First-principles data

AgF2H (R-3m), (11-20) facet, 9.2 Å slab by r²SCAN => slab thickness between the outermost nuclei 7.258 Å, shortest interatomic distance 1.135 Å
O5Ti4 (I4/m), H_O (4-fold site), 1 out of 20 by MACE-MPA-0 (machine-learned potential) => substitution energy E_sub 4.84 eV
AlC2Ta2Zr3 (P3m1) by SevenNet-0 (machine-learned potential) => elastic stiffness coefficient c44 40.79 GPa, polycrystalline Poisson's ratio ν (Hill average) 0.338, longitudinal sound speed in the polycrystalline material 4.814 km/s, speed of sound (shear waves, polycrystal) 2.380 km/s, Debye temperature (elastic) 309.2 K
AuCaCuLa (F-43m) by r²SCAN => D(E) averaged from about 0.4 eV below to about 0.4 eV above EF 0.651 states/eV per atom
NdS6Y3 (P2_1/m) by HISS => computed bandgap 2.07 eV
Co3SiTa2 (P6_3/mmc) by r²SCAN+rVV10 => D(E) averaged from about 0.4 eV below to about 0.4 eV above EF 0.928 states/eV per atom
CdO (R3m) by r²SCAN => a-axis length 3.618 Å, c lattice constant 25.87 Å
Ca4NSb2 (I4/mmm) by PET-OMAD-S (machine-learned potential) (remark: without LO-TO splitting) => highest phonon wavenumber at q = 0 (without LO–TO splitting) 374 cm^-1
AlHf2N (R-3m) by HSE06 (remark: doubtful: it includes the strain energy of another functional's geometry) => E_f -1.06 eV/atom
CaCl4CsRb (I4mm), (100) facet, 13.3 Å slab by vdW-DF-C09 => computed minimum vertical band gap 4.962 eV
In2O6SiSn (P31m) by MACE-MPA-0 (machine-learned potential) => speed of sound (shear waves, polycrystal) 2.511 km/s, Debye temperature (elastic) 328.7 K
As5Ga8N3 (I4/mmm) by BLYP => D(E) averaged from about 0.4 eV below to about 0.4 eV above EF 0.418 states/eV per atom
In3GaAl4Sb8 (Pm), neutral O interstitial, 32-atom cell by r²SCAN => largest displacement magnitude among host-lattice atoms 0.503 Å
Ir2P2Y (P4/nmm), (100) facet, 6.1 Å slab by HISS => computed bandgap 0.00 eV
RbMn3Cr2S8 (C2/m) by HSE06 (remark: doubtful: the run may have ended in a false, metastable or unconverged electronic or spin state) => magnetic moment 1.00 μB per atom
AgGaMg2Se4 (I-42m), (100) facet, 11.9 Å slab by HISS => electron affinity (EA) 4.54 eV
Ba3Cr2S6 (R-3c), La substituting for Ba, 1 in 12 by AM05 (remark: not the ground state; doubtful: it includes the strain energy of another functional's geometry) => substitution energy E_sub -0.06 eV
AlGa6Sb7 (P1), neutral Vac_Ga (site 3 of 6), relative to the pure elements, supercell of 28 atoms by PBEsol+D3 (remark: doubtful: it includes the strain energy of another functional's geometry) => ΔEf 2.20 eV
AgBaBiSe3 (P2_1/m), (010) facet, 6.4 Å slab by HISS => computed minimum vertical band gap 1.880 eV
Al4CoCuRu2, film, in (110) orientation,, ~8 Å thick by HSE06 => D(E) averaged from about 0.2 eV below to about 0.2 eV above EF 0.284 states/eV per atom, near-EF spin polarization 9.39 %, maximum spin magnetic moment on a single atom 1.610 Bohr magnetons
Sb5Se8 (F-43m), (001) surface, 5.8 Å film by HSEsol => work function Φ 4.84 eV
In3Sc3Se8Ti (R-3m) by PET-OMat-S (machine-learned potential) => E_f -1.17 eV/atom
Gd5V2O12 (C2), neutral O vacancy (site 6 of 6), 38-atom cell by PBEsol => largest displacement magnitude among host-lattice atoms 0.300 Å
Al3VZr2 (R-3m), neutral Va_V, supercell of 24 atoms by HSEsol => D(E) averaged from about 0.4 eV below to about 0.4 eV above EF 0.587 states/eV per atom